DFT results

Q: What does r2SCAN+U give for Li4Fe3Cr3Sb2O16 (Cm)?
A: The D_calc is 4.90 g/cm3 and the formation energy with respect to competing phases is 8 meV/atom.

Q: What does DFT (r2SCAN) give for orthorhombic CZnZr2 (Cmcm, no. 63)?
A: The D_calc is 6.60 g/cm3, the formation energy with respect to competing phases is 11 meV/atom, the atomization energy per atom is 5.80 eV/atom and the total density of states (TDOS) at EF is 0.37 per eV per atom.

Q: What does DFT (r2SCAN) give for OsAl2 (I4/mmm)?
A: The D_calc is 9.82 g/cm3, the formation energy with respect to competing phases is -89 meV/atom and the atomization energy per atom is 5.72 eV/atom.

Task: estimate the hybrid DFT (HSE06) result for orthorhombic Er2S3 (Pnma, no. 62).
Answer: D_calc 6.87 g/cm3 and formation energy with respect to competing phases 31 meV/atom
As measured, Er2S3 (monoclinic, P21/m) has a density of 6.07 g/cm³ (298 K).

Task: estimate the rev-vdW-DF2 result for orthorhombic ordered Sn0.5Ge0.5Se (Pmc21, no. 26).
Answer: D_calc 5.72 g/cm3 and formation energy with respect to competing phases 10 meV/atom

Q: What does r2SCAN+rVV10 give for B3 AlSb?
A: The D_calc is 4.23 g/cm3 and the atomization energy per atom is 3.51 eV/atom.
In the lab, it shows a density of 4.26 g/cm³ (300 K) and a cohesive energy of 694 kJ/mol, or 3.6 eV per atom (zincblende, 298 K, atomization enthalpy from thermochemical data).

Task: estimate the DFT (r2SCAN) result for GaSiO3 (P1) (no spin).
Answer: D_calc 3.25 g/cm3 and atomization energy per atom 5.61 eV/atom

Task: estimate the DFT (r2SCAN) result for orthorhombic AlFeH6K (Imma, no. 74).
Answer: D_calc 2.72 g/cm3, formation energy with respect to competing phases 93 meV/atom and atomization energy per atom 2.70 eV/atom

Q: What does DFT (r2SCAN) give for orthorhombic AlCu4Y (Cmmm, no. 65)?
A: The D_calc is 6.80 g/cm3, the formation energy with respect to competing phases is -9 meV/atom, the atomization energy per atom is 4.21 eV/atom and the total density of states (TDOS) at EF is 0.46 per eV per atom.

Q: What does r2SCAN+U give for orthorhombic GaO3Tl (Pnma, no. 62) (non-spin-polarized)?
A: The D_calc is 9.65 g/cm3.

Q: What does DFT (r2SCAN) give for Hf3V2Ga6 (Pmmn)?
A: The D_calc is 9.54 g/cm3, the formation energy with respect to competing phases is 6 meV/atom, the atomization energy per atom is 4.63 eV/atom and the total density of states (TDOS) at EF is 0.41 per eV per atom.

Q: What does DFT (r2SCAN) give for PdSi2 (Fm-3m)?
A: The D_calc is 5.63 g/cm3, the formation energy with respect to competing phases is 196 meV/atom, the atomization energy per atom is 4.62 eV/atom and the total density of states (TDOS) at EF is 0.28 per eV per atom.

Q: What does DFT (r2SCAN) give for tetragonal CoGeMg (P4/nmm, no. 129)?
A: The D_calc is 5.69 g/cm3, the formation energy with respect to competing phases is -1 meV/atom, the atomization energy per atom is 3.65 eV/atom and the total density of states (TDOS) at EF is 0.41 per eV per atom.

Task: estimate the DFT (r2SCAN) result for monoclinic BaS4Sn3 (Pm, no. 6).
Answer: D_calc 4.77 g/cm3, formation energy with respect to competing phases 43 meV/atom and atomization energy per atom 3.91 eV/atom

Task: estimate the DFT (r2SCAN) result for orthorhombic BeCl4Li2 (Pnma, no. 62).
Answer: D_calc 2.07 g/cm3, formation energy with respect to competing phases -11 meV/atom and atomization energy per atom 3.64 eV/atom

Task: estimate the r2SCAN+rVV10 result for rhombohedral CaMnSe2 (R-3m, no. 166).
Answer: D_calc 4.63 g/cm3, formation energy with respect to competing phases 54 meV/atom and atomization energy per atom 4.35 eV/atom